With r2SCAN+rVV10//rev-vdW-DF2, we obtain for the splitting of surface-bound MoO(NH<sub>3</sub>)Cl<sub>4</sub> into surface-bound MoO(NH<sub>2</sub>)Cl<sub>4</sub> and one hydrogen adatom on the (001) face of beta-Mo<sub>2</sub>N terminated by molybdenum and nitrogen (remark: the same calculation in rev-vdW-DF2 missed its lab check; a much lower path may exist) an intrinsic activation energy of the surface step, from the adsorbed reactant of 2.04 eV.